DFT results

| formula | case | method | remark | result |
|---|---|---|---|---|
| polar Pca2₁ Hf0.5Zr0.5O2 containing Be on 9.38% of cation sites together with compensating O-site vacancies on 4.69% of O sites | at zero stress, single quasirandom Zr15Hf14Be3O61 supercell without domain walls, tensor axes: 1 long axis, 3 along P (P = 0 in fluorite) | r²SCAN | not checked against measurements | piezoelectric charge coefficient (d33) -0.8 pm/V; piezoelectric charge coefficient (d31) -2.7 pm/V; piezoelectric charge coefficient (d32) -2.0 pm/V; piezoelectric charge coefficient (d15) -0.9 pm/V; piezoelectric charge coefficient (d24) 5.8 pm/V; clamped-film piezoelectric coefficient d33,f along c -2.35 pm/V |
| Ca/Si co-substituted wurtzite GaN with cation-site fractions of 16.7% Ca and 16.7% Si | 0 GPa, Ga32Ca8Si8N48 quasirandom supercell, single configuration, one polar domain | HSE06 | the same calculation in r2SCAN+rVV10 missed its lab check; functionals disagree widely | piezoelectric charge coefficient (d33) 3.2 pm/V; clamped-film piezoelectric coefficient d33,f along c 1.86 pm/V |
| La,Ga-codoped polar orthorhombic (Pca2_1) Hf0.5Zr0.5O2 with La on 6.25% and Ga on 6.25% of the cation sites and compensating vacancies on 3.12% of the O sites | at zero stress, single quasirandom Hf14Zr14La2Ga2O62 supercell without domain walls, tensor axes: 1 long axis, 3 along P (P = 0 in fluorite) | LDA | not checked against measurements | piezoelectric charge coefficient (d33) -3.3 pm/V; piezoelectric charge coefficient (d31) 0.3 pm/V; piezoelectric charge coefficient (d32) -2.8 pm/V; piezoelectric charge coefficient (d15) -0.4 pm/V; piezoelectric charge coefficient (d24) 6.4 pm/V; clamped-film piezoelectric coefficient d33,f along c -4.26 pm/V |
| w-Ga0.75Sc0.25N:La with La at 16.7% of cation sites | 0 GPa, Ga28Sc12La8N48 quasirandom supercell, single configuration, one polar domain | LDA | the same calculation in r2SCAN+rVV10 missed its lab check | piezoelectric charge coefficient (d33) 18.3 pm/V; piezoelectric charge coefficient (d31) -8.3 pm/V; piezoelectric charge coefficient (d15) -9.7 pm/V; clamped-film piezoelectric coefficient d33,f along c 8.93 pm/V |
| polar Pca2₁ Hf0.5Zr0.5O2 containing Zn on 6.25% of cation sites together with compensating O-site vacancies on 3.12% of O sites | at zero stress, single quasirandom Hf15Zr15Zn2O62 supercell without domain walls, tensor axes: 1 long axis, 3 along P (P = 0 in fluorite) | r2SCAN+rVV10 | not checked against measurements | piezoelectric charge coefficient (d33) -1.2 pm/V; piezoelectric charge coefficient (d31) -1.1 pm/V; piezoelectric charge coefficient (d32) -2.5 pm/V; piezoelectric charge coefficient (d15) 0.2 pm/V; piezoelectric charge coefficient (d24) 9.9 pm/V; clamped-film piezoelectric coefficient d33,f along c -2.37 pm/V |
| Y,Ti-codoped polar orthorhombic (Pca2_1) HfO2 with Y on 6.25% and Ti on 3.12% of the cation sites and compensating vacancies on 1.56% of the O sites | at zero stress, single quasirandom Hf29Y2TiO63 supercell without domain walls, tensor axes: 1 long axis, 3 along P (P = 0 in fluorite) | HSE06 | not checked against measurements | piezoelectric charge coefficient (d33) -1.7 pm/V; piezoelectric charge coefficient (d31) -6.4 pm/V; piezoelectric charge coefficient (d32) -1.6 pm/V; piezoelectric charge coefficient (d15) -4.7 pm/V; piezoelectric charge coefficient (d24) 5.9 pm/V; clamped-film piezoelectric coefficient d33,f along c -3.68 pm/V |
| wurtzite Al0.75Sc0.25N with Zn on 8.33% of the cation sites and Hf on 8.33% of the cation sites | stress-free, one quasi-random Al28Sc12Hf4Zn4N48 cell, single domain | LDA | the same calculation in r2SCAN+rVV10 missed its lab check | piezoelectric charge coefficient (d33) 34.8 pm/V; piezoelectric charge coefficient (d31) -12.5 pm/V; piezoelectric charge coefficient (d15) -3.1 pm/V; clamped-film piezoelectric coefficient d33,f along c 15.80 pm/V |
| w-AlN with 12.5% Si and 4.17% compensating vacancies on the cation sublattice | 0 GPa, Al40Si6N48 quasirandom supercell, single configuration, one polar domain | LDA | the same calculation in r2SCAN+rVV10 missed its lab check | piezoelectric charge coefficient (d33) 6.3 pm/V; piezoelectric charge coefficient (d31) -2.5 pm/V; piezoelectric charge coefficient (d15) -3.3 pm/V; clamped-film piezoelectric coefficient d33,f along c 4.81 pm/V |
| Sc,Mo-codoped polar orthorhombic ZrO2 (Pca2₁) with 6.25% Sc and 3.12% Mo on the cation sites | at zero stress, single quasirandom Zr29Sc2MoO64 supercell without domain walls, tensor axes: 1 long axis, 3 along P (P = 0 in fluorite) | HSE06 | not checked against measurements | piezoelectric charge coefficient (d33) -2.1 pm/V; piezoelectric charge coefficient (d31) -7.6 pm/V; piezoelectric charge coefficient (d32) -2.7 pm/V; piezoelectric charge coefficient (d15) -6.5 pm/V; piezoelectric charge coefficient (d24) 6.0 pm/V; clamped-film piezoelectric coefficient d33,f along c -4.39 pm/V |
| wurtzite GaN with Sc on 16.7% of the cation sites, with the dopants filling adjacent basal planes in turn | stress-free, Ga40Sc8N48 cell, single domain | r2SCAN+rVV10 | this method missed its lab check | piezoelectric charge coefficient (d33) 3.7 pm/V; piezoelectric charge coefficient (d31) -1.8 pm/V; piezoelectric charge coefficient (d15) -4.8 pm/V; clamped-film piezoelectric coefficient d33,f along c 2.54 pm/V |
| polar orthorhombic (Pca21) Hf0.5Zr0.5O2 with Y on 6.25% of the cation sites, compensating vacancies on 1.56% of the O sites and uncompensated vacancies on 3.12% of the O sites | stress-free, one quasi-random Hf15Zr15Y2O61 cell, single domain, axis 1 the long one and 3 along the polarization as counted from fluorite | r²SCAN | not checked against measurements | piezoelectric charge coefficient (d33) -2.7 pm/V; piezoelectric charge coefficient (d31) -2.2 pm/V; piezoelectric charge coefficient (d32) -2.2 pm/V; piezoelectric charge coefficient (d15) -3.1 pm/V; piezoelectric charge coefficient (d24) 7.5 pm/V; clamped-film piezoelectric coefficient d33,f along c -4.14 pm/V |
| wurtzite ZnO with Mg on 25% of the cation sites | stress-free, one quasi-random Zn36Mg12O48 cell, single domain | LDA | the same calculation in r2SCAN+rVV10 missed its lab check | piezoelectric charge coefficient (d33) 13.7 pm/V; piezoelectric charge coefficient (d31) -6.6 pm/V; piezoelectric charge coefficient (d15) -12.5 pm/V; clamped-film piezoelectric coefficient d33,f along c 6.53 pm/V |
| polar Pca2₁ Hf0.25Zr0.75O2 containing Gd on 12.5% of cation sites together with compensating O-site vacancies on 3.12% of O sites | at zero stress, single quasirandom Zr21Hf7Gd4O62 supercell without domain walls, tensor axes: 1 long axis, 3 along P (P = 0 in fluorite) | HSE06 | not checked against measurements; the polar phase is strongly distorted; a more distorted form of the stress-free polar phase is lower; uncertain, as one strain is very soft; linear only in small strains; functionals disagree widely | piezoelectric charge coefficient (d33) 0.3 pm/V |
| La,Gd-codoped polar orthorhombic (Pca2_1) ZrO2 with La on 6.25% and Gd on 6.25% of the cation sites and compensating vacancies on 3.12% of the O sites | at zero stress, single quasirandom Zr28La2Gd2O62 supercell without domain walls, tensor axes: 1 long axis, 3 along P (P = 0 in fluorite) | HSE06 | not checked against measurements; the polar phase is strongly distorted; uncertain, as one strain is very soft; functionals disagree widely | piezoelectric charge coefficient (d33) 0.8 pm/V |
| Al,W-codoped polar orthorhombic ZrO2 (Pca2₁) with 6.25% Al and 3.12% W on the cation sites | at zero stress, single quasirandom Zr29Al2WO64 supercell without domain walls, tensor axes: 1 long axis, 3 along P (P = 0 in fluorite) | LDA | not checked against measurements; uncertain, as one strain is very soft | piezoelectric charge coefficient (d33) -3.7 pm/V; piezoelectric charge coefficient (d31) -2.9 pm/V; piezoelectric charge coefficient (d32) -2.9 pm/V; piezoelectric charge coefficient (d15) -3.6 pm/V; piezoelectric charge coefficient (d24) 11.5 pm/V |
| Sc,Nb-codoped polar orthorhombic HfO2 (Pca2₁) with 12.5% Sc and 12.5% Nb on the cation sites | at zero stress, single quasirandom Hf24Sc4Nb4O64 supercell without domain walls, tensor axes: 1 long axis, 3 along P (P = 0 in fluorite) | r²SCAN | not checked against measurements | piezoelectric charge coefficient (d33) -1.4 pm/V; piezoelectric charge coefficient (d31) -6.1 pm/V; piezoelectric charge coefficient (d32) -2.1 pm/V; piezoelectric charge coefficient (d15) -5.0 pm/V; piezoelectric charge coefficient (d24) 7.4 pm/V; clamped-film piezoelectric coefficient d33,f along c -3.46 pm/V |
| polar Pca2₁ phase of ZrO2 with 9.38 cat.% Ce | at zero stress, single quasirandom Zr29Ce3O64 supercell without domain walls, tensor axes: 1 long axis, 3 along P (P = 0 in fluorite) | r2SCAN+rVV10 | not checked against measurements | piezoelectric charge coefficient (d33) -3.4 pm/V; piezoelectric charge coefficient (d31) -2.0 pm/V; piezoelectric charge coefficient (d32) -2.9 pm/V; piezoelectric charge coefficient (d15) -2.4 pm/V; piezoelectric charge coefficient (d24) 9.1 pm/V; clamped-film piezoelectric coefficient d33,f along c -5.07 pm/V |
| wurtzite AlN with B on 12.5% of the cation sites and Y on 12.5% of the cation sites | stress-free, one quasi-random Al36B6Y6N48 cell, single domain | r2SCAN+rVV10 | this method missed its lab check | piezoelectric charge coefficient (d33) 9.6 pm/V; piezoelectric charge coefficient (d31) -4.2 pm/V; piezoelectric charge coefficient (d15) -5.0 pm/V; clamped-film piezoelectric coefficient d33,f along c 5.90 pm/V |
| w-Al0.67Sc0.33N with 12.5% Si and 4.17% compensating vacancies on the cation sublattice | 0 GPa, Al24Sc16Si6N48 quasirandom supercell, single configuration, one polar domain | PBEsol | the same calculation in r2SCAN+rVV10 missed its lab check | piezoelectric charge coefficient (d33) 19.3 pm/V; piezoelectric charge coefficient (d31) -6.7 pm/V; piezoelectric charge coefficient (d15) -3.2 pm/V; clamped-film piezoelectric coefficient d33,f along c 11.53 pm/V |
| wurtzite GaN with Zn on 8.33% of the cation sites and Ge on 8.33% of the cation sites | stress-free, one quasi-random Ga40Zn4Ge4N48 cell, single domain | LDA | the same calculation in r2SCAN+rVV10 missed its lab check | piezoelectric charge coefficient (d33) 2.8 pm/V; piezoelectric charge coefficient (d31) -1.5 pm/V; piezoelectric charge coefficient (d15) -3.4 pm/V; clamped-film piezoelectric coefficient d33,f along c 2.00 pm/V |
| wz-ZnO | stress-free, single domain | r²SCAN | may be wrong, to judge by measurements | piezoelectric charge coefficient (d33) 11.6 pm/V; piezoelectric charge coefficient (d31) -5.8 pm/V; piezoelectric charge coefficient (d15) -13.1 pm/V; clamped-film piezoelectric coefficient d33,f along c 5.71 pm/V |
| wurtzite ZnO with Sr on 8.33% of the cation sites | stress-free, one quasi-random Zn44Sr4O48 cell, single domain | HSE06 | the same calculation in r2SCAN+rVV10 missed its lab check | piezoelectric charge coefficient (d33) 12.7 pm/V; piezoelectric charge coefficient (d31) -6.0 pm/V; piezoelectric charge coefficient (d15) -10.7 pm/V; clamped-film piezoelectric coefficient d33,f along c 6.42 pm/V |
| w-GaN:Y with Y at 33.3% of cation sites | 0 GPa, Ga32Y16N48 quasirandom supercell, single configuration, one polar domain | r²SCAN | the same calculation in r2SCAN+rVV10 missed its lab check | piezoelectric charge coefficient (d33) 16.0 pm/V; piezoelectric charge coefficient (d31) -7.0 pm/V; piezoelectric charge coefficient (d15) -5.6 pm/V; clamped-film piezoelectric coefficient d33,f along c 8.46 pm/V |
| wurtzite AlN with Ca on 12.5% of the cation sites and compensating vacancies on 4.17% of the N sites | stress-free, one quasi-random Al42Ca6N46 cell, single domain | r²SCAN | the same calculation in r2SCAN+rVV10 missed its lab check | piezoelectric charge coefficient (d33) 8.5 pm/V; piezoelectric charge coefficient (d31) -3.5 pm/V; piezoelectric charge coefficient (d15) -4.1 pm/V; clamped-film piezoelectric coefficient d33,f along c 5.94 pm/V |
| Mg/Si co-substituted wurtzite GaN with cation-site fractions of 4.17% Mg and 4.17% Si | 0 GPa, Ga44Mg2Si2N48 quasirandom supercell, single configuration, one polar domain | r²SCAN | the same calculation in r2SCAN+rVV10 missed its lab check | piezoelectric charge coefficient (d33) 2.6 pm/V; piezoelectric charge coefficient (d31) -1.3 pm/V; piezoelectric charge coefficient (d15) -3.0 pm/V; clamped-film piezoelectric coefficient d33,f along c 1.92 pm/V |
| polar orthorhombic (Pca21) Hf0.5Zr0.5O2 with N on 6.25% of the anion sites and compensating vacancies on 3.12% of the O sites | stress-free, one quasi-random Hf16Zr16O58N4 cell, single domain, axis 1 the long one and 3 along the polarization as counted from fluorite | LDA | not checked against measurements; the polar phase is strongly distorted; functionals disagree widely | piezoelectric charge coefficient (d33) 5.5 pm/V; clamped-film piezoelectric coefficient d33,f along c 5.73 pm/V |
| wurtzite AlN with Zn on 8.33% of the cation sites and Zr on 8.33% of the cation sites | stress-free, one quasi-random Al40Zn4Zr4N48 cell, single domain | LDA | the same calculation in r2SCAN+rVV10 missed its lab check | piezoelectric charge coefficient (d33) 9.2 pm/V; piezoelectric charge coefficient (d31) -3.7 pm/V; piezoelectric charge coefficient (d15) -3.8 pm/V; clamped-film piezoelectric coefficient d33,f along c 6.27 pm/V |
| wurtzite-phase Al0.67Sc0.33N in which phosphorus occupies 2.08% of the anion positions | 0 GPa, Al32Sc16PN47 quasirandom supercell, single configuration, one polar domain | LDA | the same calculation in r2SCAN+rVV10 missed its lab check | piezoelectric charge coefficient (d33) 27.6 pm/V; piezoelectric charge coefficient (d31) -9.7 pm/V; piezoelectric charge coefficient (d15) -2.6 pm/V; clamped-film piezoelectric coefficient d33,f along c 14.10 pm/V |
| wurtzite Al0.83Sc0.17N with Y on 4.17% of the cation sites | stress-free, one quasi-random Al38Sc8Y2N48 cell, single domain | HSE06 | the same calculation in r2SCAN+rVV10 missed its lab check | piezoelectric charge coefficient (d33) 11.5 pm/V; piezoelectric charge coefficient (d31) -4.5 pm/V; piezoelectric charge coefficient (d15) -3.0 pm/V; clamped-film piezoelectric coefficient d33,f along c 7.34 pm/V |
| w-Al0.75Sc0.25N:Lu with Lu at 8.33% of cation sites | 0 GPa, Al32Sc12Lu4N48 quasirandom supercell, single configuration, one polar domain | PBEsol | the same calculation in r2SCAN+rVV10 missed its lab check | piezoelectric charge coefficient (d33) 24.7 pm/V; piezoelectric charge coefficient (d31) -9.1 pm/V; piezoelectric charge coefficient (d15) -2.9 pm/V; clamped-film piezoelectric coefficient d33,f along c 12.83 pm/V |
| wurtzite-type AlN with scandium on 41.7% of the cation sites, segregated to every second (0001) plane | unstrained single-domain Al28Sc20N48 supercell | HSE06 | - | piezoelectric charge coefficient (d33) 17.6 pm/V; piezoelectric charge coefficient (d31) -6.8 pm/V; piezoelectric charge coefficient (d15) -3.4 pm/V; clamped-film piezoelectric coefficient d33,f along c 9.22 pm/V |
| polar Pca2₁ Hf0.5Zr0.5O2 containing Zn on 3.12% of cation sites together with compensating O-site vacancies on 1.56% of O sites | at zero stress, single quasirandom Zr16Hf15ZnO63 supercell without domain walls, tensor axes: 1 long axis, 3 along P (P = 0 in fluorite) | LDA | not checked against measurements | piezoelectric charge coefficient (d33) -2.7 pm/V; piezoelectric charge coefficient (d31) -1.0 pm/V; piezoelectric charge coefficient (d32) -2.7 pm/V; piezoelectric charge coefficient (d15) -1.6 pm/V; piezoelectric charge coefficient (d24) 8.6 pm/V; clamped-film piezoelectric coefficient d33,f along c -3.95 pm/V |